Calculated properties

## dinickel silicide (Ni2Si) (Pnma), 0.2 at.% excess Si
PBEsol + transition-state theory with r2SCAN vibrations results
remark: the same calculation in r2SCAN missed its lab check on diffusion in compounds; a lower path may exist
activation energy for net-transport (non-tracer) diffusion of whole formula units along the b axis at 300 °C: 1.26 eV
log10 D_b of whole formula units (D_b in cm²/s, net transport along b, not tracer) at 100 °C: -22.5
log10 D_b of whole formula units (D_b in cm²/s, net transport along b, not tracer) at 300 °C: -16.3
log10 D_b of whole formula units (D_b in cm²/s, net transport along b, not tracer) at 400 °C: -14.6

## titanium disilicide (TiSi2) (Fddd), decohesion between adjacent (001) planes, C54 structure, axes b < a < c, cut between atomic planes 2.13 Å apart, with Ti and Si outermost on both sides
DFT-r2SCAN results
cohesive stress at a rigid separation of 0.15 Å: 20.3 GPa
cohesive stress at a rigid separation of 0.3 Å: 31.3 GPa
cohesive stress at a rigid separation of 0.45 Å: 35.4 GPa
cohesive stress at a rigid separation of 0.51 Å: 35.7 GPa
cohesive stress at a rigid separation of 0.6 Å: 35.0 GPa
cohesive stress at a rigid separation of 0.8 Å: 29.1 GPa

## wurtzite ZnO alloyed with Li and In at 16.7% and 16.7% of the cation sites, respectively, stress-free, one quasi-random Zn32Li8In8O48 cell
DFT-HSE06 results
remark: not checked against measurements
low-frequency dielectric constant for E ⊥ c, clamped cell: 9.07
static relative permittivity ε_r along c at constant strain: 14.13

## tantalum disilicide (TaSi2) (P6222), off-center substitutional H at the Si site
LAK + defect scattering theory results
remark: not checked against measurements; another form has nearly the same energy
Δρ_0,avg/c in the dilute limit: 35.2 μΩ cm per at.%

## V_O in TiN(111)/a-HfO2/TiN(111) with 5.2 additional O/nm², 1.3 Å from the electrode's outer plane at interface 1, at a site bonded to 1 Hf + 3 Ti, 8.6×10¹³ per cm²
LAK results
remark: one site in one model; the defect moves or rebonds away from this site; not checked against measurements
formation energy at the metal gate Fermi level, chemical potential from O2 molecules: 5.46 eV
O scavenging energy with the electrode interior taking up this site's O interstitially (negative = energy gain): 6.85 eV
energy cost of moving oxygen from this site into an existing nitrogen vacancy in the electrode (negative when favourable): 0.68 eV
relocation energy of oxygen from this site to the nearest interface (negative if favorable): -0.46 eV

## AlCl2I* → AlClI* + Cl* on the Al-terminated θ-CuAl2(001) surface
rev-vdW-DF2 results
remark: this method missed its lab check
activation barrier relative to the adsorbed reactant: 0.35 eV
transition-state energy referenced to the vapour-phase reactant: -1.64 eV

## the reaction cyclo[C(CHCH)CHCHCHCH]* → cyclo[C(CHC)CHCHCHCH]* + H* on Ru(10-11)
harmonic transition-state theory on r2SCAN+rVV10//rev-vdW-DF2 results
remark: the same calculation in rev-vdW-DF2 missed its lab check on barriers
log₁₀ of the forward rate constant k_f (s⁻¹) at 200 °C: 10.1
log₁₀ of the forward rate constant k_f (s⁻¹) at 300 °C: 10.6
log₁₀ of the forward rate constant k_f (s⁻¹) at 400 °C: 11.0
base-10 logarithm of the per-site reverse rate constant in s⁻¹ at 300 °C and unit coverages: 5.6

## (010)-oriented β-Ga2O3 with a hydroxylated surface, 5.8 terminal and 5.8 bridge-bonded OH per nm², reaction O-H* + SnI4 → O-SnI3* + HI (first ligand exchange), 1.37 nm² cell
HSE06-D3(BJ)//r2SCAN+rVV10 results
remark: not checked against measurements
precursor-state adsorption energy before reaction (negative = bound): -1.67 eV
reaction energy from separated reactants to separated products: -0.25 eV
energy of the separated products relative to the separated reactants, at the best site found: -0.68 eV
reaction energy excluding product desorption (separated reactants to adsorbed products): -0.86 eV
energy of desorption of the gaseous product: 0.61 eV

## wurtzite AlN (P63mc), P on Al's site, charge -1, spin 1/2, about Cs symmetry, nucleus: N with 4 Al at 1.88 to 1.91 Å, 3.29 Å from the atom with the most spin, mean of 2 alike
DD-PBE0 on HSE06 geometries results
remark: this charge is never the stable one
isotropic hyperfine parameter A_iso of ¹⁴N: 4.06 MHz
axial part b of the ¹⁴N hyperfine interaction (A∥ = a_iso + 2b): 0.67 MHz
¹⁴N NQCC: -0.15 MHz
site spin magnetisation (Voronoi-cell integration): 0.017 electrons

## low-density amorphous structure of InGaZnO4 at 4.75 grams per cubic centimetre, H atom (no metal; nearest O at 2.91 and 3.33 Å; H at 0.747 Å) at an O vacancy holding two H (charge +1; as H2; the missing O was bonded to 1 Ga and 2 Zn; nearest metals Ga at 1.8 Å, Zn at 2.6 Å, Zn at 2.8 Å, In at 3.1 Å and Ga at 3.7 Å)
DFT-r2SCAN results
remark: not checked against measurements; a learned potential made the glass; the structure isn't a minimum in HSE06; this form is never the stable one in HSE06
¹H a_iso: 3 MHz
¹H HFCC (smallest-magnitude principal component): 1.4 MHz
intermediate-magnitude principal value of the ¹H hyperfine tensor: 2.0 MHz
principal ¹H hyperfine coupling constant of greatest magnitude: 5.5 MHz

## a-SiCN:H (39 at.% H, Si36N22C28H54), reaction Si-H + HF → Si-F + H2 of one molecule with one Si-H bond, mean over 3 typical bonds
rev-vdW-DF2 on r2SCAN+rVV10 geometries results
remark: barely checked against measurements; the glass is a bond-switching model; probably about 0.2 eV too low, to judge by coupled cluster on molecules
transition-state energy relative to the gas-phase molecule and pristine glass: 1.09 eV
reaction barrier measured from the molecule's most stable state beside the bond: 1.45 eV

## amorphous In-Zn oxide (In:Zn = 1:2), O atom (bonded to 2 In and 2 Zn at 1.99 to 2.23 Å) (the higher in coupling of 2 such), defect-free, quenched sample 1
r2SCAN with semicore states results
remark: such values missed their lab check; a learned potential made the glass
¹⁷O C_Q: 2.57 MHz

## O⁻ production by DEA to gas-phase COF2 with CF2 as the neutral fragment
PBE0-D3(BJ)//ωB97X-D3(BJ) results
remark: not checked against measurements
0 K thermochemical limit for the reaction: 5.54 eV

## α-cristobalite SiO2(101) with a single-silanol density of 4.9 nm⁻², band of the torsion of OH bonded to Si (2 modes per cell) at the reacting site before the step Hf-O-H* + ZrCl4 → Hf-O-ZrCl3* + HCl (earlier: HfCl4 binds at O-H and loses Cl as HCl, then H2O replaces the grafted group's Cl with OH, releasing HCl (three times)), 1.6 nm² cell
DFT-PBEsol results
remark: not checked against measurements; rough, from few k-points
total in-plane IR intensity per cell (both components added): 280 km/mol

## β-silicon nitride, point defect Ta_Si, net spin 0 μB at charge +1 and 1 μB at charge 0
DFT-HSE06 results
remark: such values missed their lab check
E(q = +1, R_eq of q = 0) − E(q = +1, R_eq of q = +1): 0.76 eV
Huang–Rhys factor S for relaxation in charge state +1 from the geometry of charge state 0: 17
accepting-mode phonon energy ħΩ for charge state +1, along the +1/0 configuration coordinate: 37 meV
E(q = 0, R_eq of q = +1) − E(q = 0, R_eq of q = 0): 0.72 eV
Huang–Rhys factor S for relaxation in charge state 0 from the geometry of charge state +1: 16
accepting-mode phonon energy ħΩ for charge state 0, along the +1/0 configuration coordinate: 36 meV

## Pca2₁ HfO2 with 12.5% Ti on the cation sites, (001) film at -2% biaxial strain, one quasi-random Hf28Ti4O64 cell, single domain, axis 1 the long one and 3 along the polarization as counted from fluorite
r2SCAN+rVV10 results
remark: not checked against measurements
C11: 469 GPa
C22: 422 GPa
C33: 432 GPa
C23: 154 GPa
C13: 138 GPa
C12: 199 GPa

## rutile TiO2, (101) film strained 50% of the way to the lattice of SnO2, space group P1, the ideal rutile cell's axes
PBEsol on r2SCAN+rVV10 geometries results
remark: not checked against measurements; its symmetry isn't settled
mean Z*_aa(Ti): 5.83 e
mean Born effective charge Z*_bb of Ti: 5.85 e
mean titanium Born dynamical charge along c: 7.56 e
mean Z*_aa(O): -2.92 e
mean Born effective charge Z*_bb of O: -2.93 e
mean oxygen Born dynamical charge along c: -3.78 e

## V_O near the a-Al2O3/a-SiO2 interface, 1.2 Å into the amorphous Al2O3 from interface 2, at a site bonded to 2 Al
DFT-r2SCAN results
remark: one site in one model; a metastable level in HSE06; includes a wider rearrangement of the stack; not converged with the cell's size; a lower structure may be missing; the same calculation in HSE06 missed its lab check
ε(+2/+1) − E_VBM, a-Al2O3: 2.13 eV

## the gas-phase dissociative electron attachment e⁻ + BCl3(NMe3) → BCl2(NMe3) + Cl⁻
B2GP-PLYP-D3(BJ)//ωB97X-D3(BJ) results
remark: not checked against measurements
0 K thermochemical limit for the reaction: 1.39 eV

## free pair of neutral lutetium and thallium atoms, lowest electronic state found, the interaction energy over the bare nuclei's repulsion
scalar-relativistic r2SCAN results
remark: not checked against measurements
screening function at r = 0.45 Å: 0.0414
screening function at r = 0.5 Å: 0.0324
screening function at r = 0.6 Å: 0.0197
screening function at r = 0.7 Å: 0.0127
screening function at r = 0.8 Å: 0.00836
screening function at r = 0.9 Å: 0.00561

## polar orthorhombic (Pca21) Hf0.5Zr0.5O2 with Ba on 3.12% of the cation sites and compensating vacancies on 1.56% of the O sites, (001) film at +3% biaxial strain, one quasi-random Zr16Hf15BaO63 cell, single domain, axis 1 the long one and 3 along the polarization as counted from fluorite
DFT-PBEsol results
remark: not checked against measurements
C44: 71 GPa
C55: 33 GPa
C66: 75 GPa

## CO2 adsorbed on Ir(111)
rev-vdW-DF2 results
remark: this method missed its lab check on binding energies
Gibbs free energy change on adsorption (harmonic) at 200 °C and 10 Pa: 0.77 eV
Gibbs free energy change on adsorption (harmonic) at 300 °C and 10 Pa: 0.96 eV
Gibbs free energy change on adsorption (harmonic) at 400 °C and 10 Pa: 1.14 eV

## zinc oxide (ZnO), Ga–vacancy pair moving on the Zn sublattice, path: the lowest for long-range travel within one plane, charge -1
DFT-r2SCAN results
remark: not checked against measurements
activation barrier for hopping: 1.50 eV

## Al2O3 (amorphous, 7.2 surface F per nm²), O atom (bonded to C, and to Al of the surface) of intact adsorbed acetic acid, coverage 0.90 per nm²
r2SCAN+rVV10 results
remark: one small patch, and a learned potential made the glass; the surface is metastable, as it has a lower form
oxygen–carbon bond length: 1.24 Å
O–Al bond length to the surface: 1.87 Å
vertical position with respect to the top non-H surface atom prior to adsorption: 0.1 Å

## m-hafnium oxide, point defect Be_Hf, net spin 0 μB at charge 0 and 1 μB at charge -1, in a metastable form at charge 0
DFT-HSE06 results
remark: it has rearranged away from the named sites; the same atoms are lower as another defect; one charge is never the lowest (negative U); such values missed their lab check
accepting-mode phonon energy ħΩ for charge state 0, along the 0/-1 configuration coordinate: 48 meV
accepting-mode phonon energy ħΩ for charge state -1, along the 0/-1 configuration coordinate: 32 meV

## electron-induced heterolysis AsH(OH) → AsH⁺ + OH⁻ in the gas phase
B2GP-PLYP-D3(BJ)//ωB97X-D3(BJ) results
remark: not checked against measurements
0 K thermochemical limit for the reaction: 10.99 eV

## atomic iodine adsorbed on NiSi(111) exposing both Ni and Si atoms
rev-vdW-DF2 results
change in zero-point energy upon adsorption: 0.01 eV
net Bader charge of the adsorbate: -0.45 e
work function change upon adsorption at one adsorbate per 1.16 nm²: 0.08 eV
largest harmonic frequency of the adsorbed species: 136 cm⁻¹

## monoclinic (P21/c) HfO2 with Y on 12.5% of the cation sites and compensating vacancies on 3.12% of the O sites, with the dopants filling adjacent cation planes in turn, normal to the polar phase's a axis, stress-free, Hf28Y4O62 cell
DFT-HSE06 results
remark: not checked against measurements
pseudocubic short-axis length: 5.174 Å
intermediate pseudo-cubic cell parameter: 5.190 Å
length of the longest pseudocubic cell edge: 5.336 Å

## amorphous HfO2 on amorphous InGaZnO4, O atom (bonded to 1 Zn at 2.01 Å, 1 In at 2.06 Å and 2 Hf at 2.23 to 2.58 Å; 0.5 Å into the amorphous InGaZnO4 from the interface) in a stack
PBEsol ΔSCF on HSE06 geometries results
remark: atoms' shifts narrowly missed their lab check; one small model of the interface
ΔE_B(O 1s) referenced to the average line position inside the a-InGaZnO4 layer: -0.61 eV
initial-state O 1s core-level shift with respect to the average line position inside the a-InGaZnO4: -0.49 eV
O 1s final-state shift vs. the mean BE inside the a-InGaZnO4 layer: -0.12 eV

## monoclinic zirconia, point defect O_i, charge +1, spin 1/2, about C1 symmetry, nucleus: O with 3 Zr at 2.07 to 2.15 Å and 1 O at 2.24 Å, 2.24 Å from the atom with the most spin
DFT-HSE06 results
remark: this charge is never the stable one
principal component of A(¹⁷O) with the smallest absolute value: -0.40 MHz
¹⁷O principal hyperfine coupling constant (middle by magnitude): -0.67 MHz
¹⁷O principal hyperfine coupling constant (largest in magnitude): -84.6 MHz
core spin-polarisation contribution to A_iso(¹⁷O): 24.0 MHz

## CO2 on Si(111) whose top Si atoms each carry one H, coverage 0.87 per nm², intact
RPBE-D3//r2SCAN+rVV10 results
remark: not checked against measurements
E_ads (negative for stable adsorption): -0.14 eV

## gaseous SiCl3(NH3), name: amminetrichlorosilicon
binary-encounter-Bethe (BEB) theory on Hartree-Fock orbitals with an ωB97M-V threshold results
remark: not checked against measurements
peak total electron-impact ionisation cross-section: 15.4 Å²
position of the maximum in the electron ionisation cross-section: 70 eV